Compound, Case, Functional, Remark, ¹¹⁵In NQCC (C_Q) [MHz]
"a-InGaZnO4 (low density, 5.53 g/cc)", "In atom (bonded to 6 O at 2.13 to 2.46 Å), quenched, defect-free, sample ID 1", LAK on r2SCAN geometries, "such values missed their lab check, which had only other elements; a learned potential made the glass", -166